Task: estimate the LAK on r2SCAN geometries result for an O atom (bonded to 2 In and 2 Ga; 3.09 Å from the defect) at an O vacancy (charge 0; the missing O was bonded to 1 In and 2 Ga; nearest metals Ga at 1.6 Å, In at 2.2 Å, Ga at 3.1 Å, Ga at 3.7 Å and In at 3.8 Å) in amorphous In-Ga oxide (In:Ga = 1:1) (remark: such values missed their lab check; a learned potential made the glass).
Answer: oxygen-17 quadrupolar coupling C_Q 2.52 MHz

Task: estimate the HSE06 on r2SCAN geometries result for an O atom (bonded to 2 In and 2 Zn; 3.18 Å from the defect) at an O vacancy holding one H (charge -1; as H on metal; the missing O was bonded to 2 In and 2 Ga; nearest metals In at 1.5 Å, Zn at 1.7 Å, In at 2.3 Å, Ga at 2.8 Å and Ga at 3.7 Å) in amorphous mixed oxide of indium, gallium and zinc in the atomic proportions 4:2:3 (remark: such values missed their lab check; a learned potential made the glass; metals trap two of the electrons, and in HSE06 such forms are almost never as stable as charge +1).
Answer: oxygen-17 quadrupolar coupling C_Q 1.24 MHz

Q: What does LAK on r2SCAN geometries give for an O atom (neighbours Ga at 1.82 Å (which has 4 O), Zn at 1.97 Å (4 O), Zn at 2.03 Å (4 O); H at 2.29 Å; 2.29 Å from the defect) at an O vacancy holding one H (charge -1; as H on metal; the missing O was bonded to 3 In; nearest metals In at 1.6 Å, In at 1.9 Å, In at 2.1 Å, Zn at 3.0 Å and Zn at 3.3 Å) in low-density a-InGaZnO4 (ρ = 4.75 g/cm³) (remark: such values missed their lab check; a learned potential made the glass; it may ionize in a larger cell; metals trap two of the electrons, and in HSE06 such forms are almost never as stable as charge +1; the sign means little, as η is near 1)?
A: The oxygen-17 quadrupolar coupling C_Q is 4.99 MHz and the asymmetry parameter of the nuclear quadrupole interaction is 0.84.

Task: estimate the HSE06 on r2SCAN geometries result for an O atom (bonded to 2 Ga and 1 Zn; 3.15 Å from the defect) at an O vacancy holding one H (charge -1; as H on metal; the missing O was bonded to 1 Ga and 3 Zn; nearest metals Zn at 1.4 Å, Zn at 1.9 Å, Zn at 2.0 Å, Ga at 2.3 Å and Zn at 3.3 Å) in amorphous Ga-Zn oxide (Ga:Zn = 1:5) (remark: such values missed their lab check; a learned potential made the glass; it may ionize in a larger cell; metals trap two of the electrons, and in HSE06 such forms are almost never as stable as charge +1).
Answer: oxygen-17 quadrupolar coupling C_Q 4.30 MHz

Q: What does r2SCAN meta-GGA give for an O atom (bonded to 2 In and 2 Zn at 1.94 to 2.31 Å) in amorphous mixed oxide of indium, gallium and zinc in the atomic proportions 2:1:2 (pristine, quenched model 1) (remark: such values missed their lab check; a learned potential made the glass)?
A: The oxygen-17 quadrupolar coupling C_Q is -1.96 MHz and the asymmetry parameter of the nuclear quadrupole interaction is 0.80.

Task: estimate the LAK on r2SCAN geometries result for an O atom (bonded to 1 Ga and 3 Zn; 3.16 Å from the defect) at interstitial H (charge +1; as a hydroxyl; nearest metals Zn at 2.5 Å, Zn at 2.5 Å, Zn at 2.5 Å, Zn at 2.9 Å and Ga at 2.9 Å) in a-GaZnO (Ga:Zn = 1:2) (remark: such values missed their lab check; a learned potential made the glass).
Answer: oxygen-17 quadrupolar coupling C_Q 2.10 MHz

Task: estimate the HSE06 on r2SCAN geometries result for an O atom (bonded to 4 Zn; 3.06 Å from the defect) at an O vacancy holding two H (charge +2; as one H on metal and a hydroxyl; the missing O was bonded to 1 Ga and 2 Zn; nearest metals Ga at 1.8 Å, Zn at 1.9 Å, Zn at 2.9 Å, Ga at 3.3 Å and Zn at 3.4 Å) in amorphous In-Ga-Zn oxide (In:Ga:Zn = 1:1:4) (remark: such values missed their lab check; a learned potential made the glass).
Answer: oxygen-17 quadrupolar coupling C_Q -2.64 MHz

Task: estimate the r2SCAN with semicore states result for an O atom (bonded to 4 In at 2.08 to 2.31 Å) (the lower in coupling of 2 such) in amorphous mixed oxide of indium, gallium and zinc in the atomic proportions 5:1:3 (pristine, quenched model 3) (remark: such values missed their lab check; a learned potential made the glass; the sign means little, as η is near 1).
Answer: oxygen-17 quadrupolar coupling C_Q 2.47 MHz